Calculated properties

At the LAK level, Si2H2Cl4 [P21/c] (remark: doubtful) shows a mean electron effective mass of 1.85 electron masses.

At the hybrid DFT (HSE06) level, Y7LuC3N [R3m] shows a calculated band gap of 0.00 eV.

According to hybrid DFT (HSE06), Fe5Ge2 [Ibam] (+1% biaxial strain in the (001) plane) has a density of states within about 0.4 eV of the Fermi level of 0.362 states/eV per atom, a spin polarisation near the Fermi level of -31.66 % and a largest spin moment on one atom of 2.942 μB.

At the DFT (LDA) level, Rb4PtAs2 [R-3m] (at 4.5 GPa) shows a density of states within about 0.2 eV of the Fermi level of 0.775 states/eV per atom.

According to DFT (PBEsol), ordered Hf0.5Zr0.25Ti0.25Si [Pm] has a formation energy of -0.90 eV per atom.

At the DFT (LDA) level, HfWSe4 [P-3m1] shows a volume of 20.9 Å³ per atom.

According to DFT (PBEsol), LiSb3O4Cl2 [Amm2] (remark: without LO-TO splitting) has a highest zone-center phonon frequency of 560 cm⁻¹.

At the r2SCAN-L level, Ba4Pt [Pm-3m] (+0.75% biaxial strain in the (001) plane) shows a density of states within about 0.2 eV of the Fermi level of 0.794 states/eV per atom.